We ran DFT (LDA) on LaNiCuZn (No. 160) and found that its average volume per atom is 17.5 A^3/atom.

We ran PET-OMat-S (machine-learned potential) on BaCa (P-3m1) and found that its ΔH_f is 0.06 eV/atom.

We ran rVV10 on TiP₂O₆F₂ (No. 164) (biaxially strained by +1.5% in the (0001) plane, cell otherwise fixed) (remark: without LO-TO splitting) and found that its ω_max(Γ) is 1081 cm⁻¹.

When copper(II) oxide (CuO) (No. 131) (-2.4% uniaxial deformation along [100], cell otherwise fixed) is calculated with PET-MAD-S 1.6 (machine-learned potential), the lowest optical phonon frequency at Γ (imaginary shown as negative) is 166.7 cm⁻¹.

We ran DFT-r2SCAN on CsAg₂RhCl₆ (No. 148) and found that its CBM effective mass is 3.14 m₀.

We ran DFT-PBEsol on MgHg₃S₃Se (No. 160) (remark: without LO-TO splitting) and found that its ω_max(Γ) is 339 cm⁻¹.

We ran PBEsol+DMFT on Hf₂CrMn₂Fe (No. 12) and found that its theoretical band gap is 0.00 eV.

When Cd₂MnO₃ (No. 186) is calculated with HISS (remark: not the ground state), the net magnetic moment μ is 0.83 μB per atom.

We ran BLYP on BaCu₂Al₃ (No. 191) and found that its density of states N(E) averaged over approximately E_F ± 0.2 eV is 0.417 states/eV per atom.

We ran PET-OMat-S (machine-learned potential) on MgPt₄AgSb (No. 123) and found that its modulus of rigidity (Hill average) is 52.13 GPa, its VRH-averaged elastic modulus E is 139.6 GPa, its elastic stiffness coefficient c11 is 193.5 GPa, its elastic stiffness coefficient c12 is 121.6 GPa, its elastic stiffness coefficient c13 is 120.5 GPa and its elastic stiffness coefficient c33 is 188.0 GPa.

When RuAl₇ (No. 123) is calculated with PBEsol+DMFT, the largest paramagnetic-state d-shell local moment at long times is 0.078 μ_B, the largest unscreened (instantaneous) d-shell local moment is 1.397 μ_B and the QP mass enhancement is 1.040.

We ran DFT-PBEsol on SrSF (No. 12) and found that its orientationally averaged effective hole mass (harmonic average) is 1.509 m₀, its modulus of rigidity (Hill average) is 28.68 GPa, its VRH-averaged elastic modulus E is 72.76 GPa, its Poisson's ratio (Voigt–Reuss–Hill average) is 0.268 and its polycrystalline P-wave velocity is 4.730 km s⁻¹.

We ran PET-OMat-S+D3(BJ) (machine-learned potential) on CdHgZn2Te4 (P-42m) and found that its average volume per atom is 31.4 A^3/atom.

When GeTiO₄ (No. 20) is calculated with DFT-HSE06, the ΔH_f is -2.42 eV/atom.

When Na6OSe2 (P-3m1) is calculated with DFT-r2SCAN, the orientationally averaged effective hole mass (harmonic average) is 0.774 m₀.

We ran MACE-MPA-0 (machine-learned potential) on HfNiP (P-6m2) (remark: without LO-TO splitting) and found that its ω_max(Γ) is 400 cm⁻¹.